Simulation summary

Compound; Symmetry; System; Theory; Remark; Result
IrGe; Pnma; -; LDA; -; density of states within about 0.4 eV of the Fermi level 0.517 states/eV per atom
ZnCdCu4O6; Pmm2; -; HSE06; -; density of states within about 0.4 eV of the Fermi level 0.217 states/eV per atom
TiMo2SiC2; P63/mmc; -; LDA; -; density of states within about 0.4 eV of the Fermi level 0.548 states/eV per atom
AlB2-type LuB2; P6/mmm; -; r2SCAN; -; density of states within about 0.4 eV of the Fermi level 0.255 states/eV per atom
silver(II) sulfate; P-1; (010) plane strained biaxially by +1.5%; AM05; -; density of states within about 0.4 eV of the Fermi level 0.317 states/eV per atom
CaAl2PtPb; Fmm2; -; HSE06; -; "density of states within about 0.4 eV of the Fermi level 0.282 states/eV per atom; highest zone-centre vibration of the computed cell 356.3 cm⁻¹"
NbMo2W; P4/mmm; -; TM; -; "density of states within about 0.4 eV of the Fermi level 0.491 states/eV per atom; energy of mixing from NbW3 and NbMo3 in the P4/mmm structure -23.58 meV/atom"
W2SSe3; P-3m1; -; r2SCAN; -; density of states within about 0.4 eV of the Fermi level 0.437 states/eV per atom
InGa3Sb2; P-3m1; -; r2SCAN; -; "density of states within about 0.4 eV of the Fermi level 0.363 states/eV per atom; highest zone-centre vibration of the computed cell 137.6 cm⁻¹"
AlB2-type NbB2; P6/mmm; -; r2SCAN; -; "density of states within about 0.4 eV of the Fermi level 0.330 states/eV per atom; Drude plasma energy (mean over directions) 8.648 eV; Drude plasma energy (in the basal plane) 8.518 eV; Drude plasma energy (along c) 8.903 eV; resistivity times mean free path, ρλ (mean over directions) 6.026 10⁻¹⁶ Ω m²; resistivity times mean free path, ρλ (in the basal plane) 6.137 10⁻¹⁶ Ω m²"
In5GaS8; I-4; -2% strain applied along the [110] axis; LDA; doubtful: the cell's symmetry or starting geometry may have kept it from a lower structure; density of states within about 0.4 eV of the Fermi level 0.228 states/eV per atom
Hf6Al3C2N; C2/m; -; r2SCAN; -; "density of states within about 0.4 eV of the Fermi level 0.281 states/eV per atom; highest zone-centre vibration of the computed cell 638.5 cm⁻¹; energy of mixing from Hf2AlN and Hf2AlC in the R-3m structure -18.23 meV/atom"